Computed values

formula  system  functional  remark  result
H-terminated Si0.5Ge0.5(100)-(2×1) (one H per dimer atom)  band of the skeletal bend at N bonded to two C and Hf (mixed with the skeletal bend at Hf bonded to three N and Si; 3 modes per cell) at the reacting site after the step Si-H* + Hf(NEtMe)4 → Si-Hf(NEtMe)3* + HNEtMe, 1.2 nm² cell  PBEsol  one random arrangement of the alloy; the product may have lower forms  harmonic wavenumber (intensity-weighted mean) 400 cm-1
post-reaction complex for the gas-phase ligand metathesis Ta(CH3)3I2 + Al(CH3)3 → Ta(CH3)4I + Al(CH3)2I  singlet  PW6B95-D3(BJ)//ωB97X-D3(BJ)  not checked against measurements  enthalpy at 298 K relative to the separated reactants -68.4 kJ/mol